Calculations on cation-codoped polar orthorhombic HfO2 containing Lu (3.12% of cation sites) and Ta (3.12% of cation sites) (no applied stress, random alloy modelled by one Hf30LuTaO64 SQS, single-domain, axis convention: 1 the longest axis, 3 parallel to P on the fluorite-referenced branch) with r²SCAN+rVV10 (remark: not checked against measurements) yield a C44 of 98 GPa, a C55 of 98 GPa and a C66 of 141 GPa.

Calculations on polar orthorhombic (Pca21) Hf0.5Zr0.5O2 with Yb on 18.8% of the cation sites and compensating vacancies on 4.69% of the O sites (no applied stress, random alloy modelled by one Hf13Zr13Yb6O61 SQS, single-domain, axis convention: 1 the longest axis, 3 parallel to P on the fluorite-referenced branch) with GGA-PBEsol (remark: not checked against measurements; the polar phase is strongly distorted) yield a C44 of 66 GPa, a C55 of 59 GPa and a C66 of 83 GPa.

With r2SCAN meta-GGA, we obtain for polar orthorhombic (Pca21) ZrO2 with Gd on 6.25% of the cation sites and compensating vacancies on 1.56% of the O sites (ε_biax = -2%, (111) film, one Zr30Gd2O63 SQS, monodomain, axes: 1 long, 3 along P (P = 0 in fluorite)) (remark: not checked against measurements; the polar phase is strongly distorted) a C44 of 59 GPa, a C55 of 59 GPa and a C66 of 91 GPa.

With GGA-PBEsol, we obtain for polar orthorhombic (Pca21) Hf0.5Zr0.5O2 with Er on 6.25% of the cation sites and compensating vacancies on 1.56% of the O sites (ε_biax = 0%, (111) film, one Hf15Zr15Er2O63 SQS, monodomain, axes: 1 long, 3 along P (P = 0 in fluorite)) (remark: not checked against measurements) a C44 of 80 GPa, a C55 of 77 GPa and a C66 of 112 GPa.

With HSE06 hybrid DFT, we obtain for the polar Pca2₁ phase of ZrO2 with 6.25 cat.% Sr and compensating vacancies on 3.12% of O sites, the Sr filling adjacent cation planes perpendicular to b in turn (no applied stress, Zr30Sr2O62 model cell, single-domain crystal, axis convention: 1 the longest axis, 3 parallel to P on the fluorite-referenced branch) (remark: not checked against measurements) a C44 of 80 GPa, a C55 of 59 GPa and a C66 of 95 GPa.

With GGA-PBEsol, we obtain for polar orthorhombic (Pca21) ZrO2 with Ca on 6.25% of the cation sites and compensating vacancies on 3.12% of the O sites (no applied stress, random alloy modelled by one Zr30Ca2O62 SQS, single-domain, axis convention: 1 the longest axis, 3 parallel to P on the fluorite-referenced branch) (remark: not checked against measurements; the polar phase is strongly distorted) a C44 of 66 GPa, a C55 of 56 GPa and a C66 of 78 GPa.

With HSE06 hybrid DFT, we obtain for Hf0.5Zr0.5O2 (polar orthorhombic, Pca2_1) co-doped with La on 3.12% and Gd on 3.12% of cation sites, with charge-compensating vacancies on 1.56% of the O sublattice (no applied stress, random alloy modelled by one Hf15Zr15LaGdO63 SQS, single-domain, axis convention: 1 the longest axis, 3 parallel to P on the fluorite-referenced branch) (remark: not checked against measurements) a C44 of 88 GPa, a C55 of 78 GPa and a C66 of 113 GPa.

With r2SCAN meta-GGA, we obtain for polar orthorhombic (Pca21) HfO2 with Fe on 6.25% of the cation sites and compensating vacancies on 1.56% of the O sites (no applied stress, random alloy modelled by one Hf30Fe2O63 SQS, single-domain, axis convention: 1 the longest axis, 3 parallel to P on the fluorite-referenced branch) (remark: not checked against measurements) a C44 of 84 GPa, a C55 of 75 GPa and a C66 of 119 GPa.

With GGA-PBEsol, we obtain for polar orthorhombic (Pca21) Hf0.5Zr0.5O2 with Ca on 3.12% of the cation sites and compensating vacancies on 1.56% of the O sites ((111) film at +2% biaxial strain, one quasi-random Zr16Hf15CaO63 cell, single domain, axis 1 the long one and 3 along the polarization as counted from fluorite) (remark: not checked against measurements) a C44 of 73 GPa, a C55 of 62 GPa and a C66 of 96 GPa.

With r²SCAN+rVV10, we obtain for polar orthorhombic (space group No. 29) ZrO2 with Si on 3.12% of cation sites and uncompensated V_O on 3.12% of the O sublattice (no applied stress, random alloy modelled by one Zr31SiO62 SQS, single-domain, axis convention: 1 the longest axis, 3 parallel to P on the fluorite-referenced branch) (remark: not checked against measurements) a C44 of 84 GPa, a C55 of 79 GPa and a C66 of 113 GPa.

Calculations on polar orthorhombic (Pca21) HfO2 with La on 6.25% of the cation sites and compensating vacancies on 1.56% of the O sites (ε_biax = +1%, (111) film, one Hf30La2O63 SQS, monodomain, axes: 1 long, 3 along P (P = 0 in fluorite)) with r2SCAN meta-GGA (remark: not checked against measurements) yield a C44 of 86 GPa, a C55 of 68 GPa and a C66 of 107 GPa.

Calculations on polar orthorhombic (Pca21) Hf0.5Zr0.5O2 with Sm on 12.5% of the cation sites and compensating vacancies on 3.12% of the O sites (stress-free, one quasi-random Hf14Zr14Sm4O62 cell, single domain, axis 1 the long one and 3 along the polarization as counted from fluorite) with r²SCAN+rVV10 (remark: not checked against measurements; the polar phase is strongly distorted) yield a C44 of 69 GPa, a C55 of 66 GPa and a C66 of 81 GPa.